compound & symmetry & method & result \\
\hline
Ge$_{2}$Ni$_{2}$Sr & P4/nmm, tetragonal & r²SCAN & nearest-neighbour Ni–Ge distance 2.40 Å; nearest-neighbour Sr–Ni distance 3.21 Å \\
Al$_{20}$CaCr$_{2}$ & Fd$\bar{3}$m, cubic & r²SCAN & nearest-neighbour Cr–Al distance 2.55 Å; Al–Al nearest-neighbor distance 2.70 Å; nearest-neighbour Ca–Al distance 3.11 Å \\
O$_{3}$Pd$_{2}$ & C2/m, monoclinic & r²SCAN & nearest-neighbour Pd–O distance 1.95 Å \\
La6AsP4 & Cmcm & r²SCAN+rVV10 & nearest-neighbour La–P distance 2.88 Å; nearest-neighbour La–As distance 3.06 Å \\
Fe$_{2}$V$_{3}$W & Cmmm, orthorhombic & r²SCAN & nearest-neighbour V–Fe distance 2.55 Å; nearest-neighbour V–W distance 2.58 Å \\
SrFe$_{4}$Cm$_{3}$O$_{12}$ & Pm, monoclinic & r²SCAN+U & nearest-neighbour Fe–O distance 1.96 Å; closest curium–oxygen separation 2.36 Å; nearest-neighbour Sr–O distance 2.45 Å \\
F$_{9}$Se$_{2}$Tl & P$\bar{1}$, triclinic & r²SCAN+rVV10 & nearest-neighbour Se–F distance 1.72 Å; nearest-neighbour Tl–F distance 2.79 Å \\
Br$_{3}$KPb & Cmcm, orthorhombic & r²SCAN+rVV10 & nearest-neighbour Pb–Br distance 2.98 Å; nearest-neighbour K–Br distance 3.24 Å \\
LaRh$_{6}$Y$_{5}$ & Immm, orthorhombic & r²SCAN & nearest-neighbour Y–Rh distance 2.91 Å; nearest-neighbour La–Rh distance 3.01 Å \\
Bi$_{4}$Ca$_{2}$Sr$_{3}$ & P2$_{1}$/c, monoclinic & r²SCAN+rVV10 & Bi–Bi nearest-neighbor distance 3.04 Å; nearest-neighbour Ca–Bi distance 3.16 Å; nearest-neighbour Sr–Bi distance 3.39 Å \\
BrCs$_{4}$FH$_{2}$ & Imma, orthorhombic & r²SCAN+rVV10 & nearest-neighbour Cs–F distance 3.05 Å; nearest-neighbour Cs–H distance 3.05 Å; nearest-neighbour Cs–Br distance 3.44 Å \\
PdPt$_{2}$Y$_{2}$ & P4/mbm, tetragonal & r²SCAN & Pt–Pt nearest-neighbor distance 2.76 Å; nearest-neighbour Y–Pt distance 2.78 Å; nearest-neighbour Pd–Pt distance 2.94 Å \\
CuLa$_{2}$Rh$_{4}$Sb$_{3}$ & P$\bar{4}$m2, tetragonal & r²SCAN & nearest-neighbour Rh–Sb distance 2.56 Å; nearest-neighbour Rh–Cu distance 2.58 Å; nearest-neighbour La–Rh distance 3.32 Å \\
MnNi$_{2}$O$_{6}$Rh & R3, rhombohedral & r²SCAN+U & nearest-neighbour Mn–O distance 1.91 Å; nearest-neighbour Ni–O distance 1.98 Å; nearest-neighbour Rh–O distance 1.98 Å \\
C$_{10}$H$_{17}$Cl$_{3}$CuN$_{4}$O & P$\bar{1}$, triclinic & r²SCAN+rVV10 & nearest-neighbour H–Cl distance 2.10 Å; nearest-neighbour Cu–Cl distance 2.27 Å \\
PtAu2In2Bi2 & C2/m & r²SCAN+rVV10 & nearest-neighbour Au–In distance 2.75 Å; nearest-neighbour Pt–In distance 2.75 Å; nearest-neighbour Pt–Bi distance 2.78 Å \\
Ge$_{2}$ZnZr$_{2}$ & C2/m, monoclinic & r²SCAN & nearest-neighbour Zn–Ge distance 2.46 Å; nearest-neighbour Zr–Ge distance 2.78 Å \\
PrGdCu$_2$O$_2$Se$_2$ & P4mm & r²SCAN & nearest-neighbour Gd–O distance 2.27 Å; nearest-neighbour Pr–O distance 2.36 Å; nearest-neighbour Cu–Se distance 2.49 Å \\
BaO$_{6}$SiTe & P$\bar{3}$1c, trigonal & r²SCAN & nearest-neighbour Si–O distance 1.81 Å; nearest-neighbour Te–O distance 1.93 Å; nearest-neighbour Ba–O distance 2.69 Å \\
Al$_{3}$Ca$_{3}$IrSi$_{2}$ & P$\bar{6}$2m, hexagonal & r²SCAN & nearest-neighbour Ir–Al distance 2.69 Å; nearest-neighbour Al–Si distance 2.71 Å; nearest-neighbour Ca–Ir distance 2.91 Å \\
O$_{9}$RhSe$_{3}$ & Cc, monoclinic & r²SCAN & nearest-neighbour Se–O distance 1.61 Å; nearest-neighbour Rh–O distance 1.94 Å \\
B$_{2}$MnMo & Amm2, orthorhombic & r²SCAN & B–B nearest-neighbor distance 1.82 Å; nearest-neighbour Mn–B distance 2.26 Å; nearest-neighbour Mo–B distance 2.28 Å \\
Ge$_{2}$NaPt$_{5}$ & Immm, orthorhombic & r²SCAN & nearest-neighbour Pt–Ge distance 2.40 Å; nearest-neighbour Na–Ge distance 3.10 Å \\
C8H20Cu4N2O18P4 & P-1 & r²SCAN+rVV10 & nearest-neighbour H–O distance 0.97 Å; nearest-neighbour H–C distance 1.08 Å; nearest-neighbour N–C distance 1.33 Å; nearest-neighbour C–O distance 1.45 Å; nearest-neighbour P–O distance 1.51 Å; nearest-neighbour Cu–O distance 1.92 Å \\